Computed values

Nb4MoSi3C8 (P3m1) by HSE06 => density of states within about 0.4 eV of the Fermi level 0.332 states/eV per atom
In3AlNP3 (Amm2), on the lattice of Ga3AlNP3 by GFN1-xTB (tight binding) (remark: doubtful: this method may have relaxed the cell to another structure than the given one) => shear modulus (Hill average) 16.93 GPa, Young's modulus (Hill average) 46.94 GPa
Ge3Sn (Fm-3m) by PBEsol => density of states within about 0.2 eV of the Fermi level 0.590 states/eV per atom
NbAlCo2 (Amm2), on the lattice of NbIrCo2 by PBEsol => mean distance to the nearest neighbour 2.474 Å, mean distance from the Al site to its 12 nearest neighbours 2.629 Å
LiLaTe2 (R-3m) by AM05 => bulk modulus 33 GPa
VAu5Ag2 (I4/mmm) by HSE06 => calculated band gap 0.00 eV
Mg2IrRhZn4 (Amm2) by HSE06 => formation energy -0.31 eV per atom
BaLaNiSbO6 (Cm), at 2 GPa by r2SCAN (remark: doubtful) => electron effective mass 1.07 electron masses